Computed values

orthorhombic Ni₂CuSn (Amm2) (at p = 1.5 GPa) was studied in DFT (PBE), where its a-axis length equals 4.282 Å, its b lattice parameter equals 5.339 Å, its length of lattice vector c equals 9.318 Å, its ρ_calc equals 9.342 g/cm^3, its mean nearest-neighbor separation equals 2.570 Å and its shortest center-to-vertex distance in the Cu coordination polyhedron equals 2.478 Å.
hexagonal ErFeSn (P6̄2m) was studied in DFT (PBE), where its a-axis length equals 7.481 Å and its length of lattice vector c equals 3.755 Å.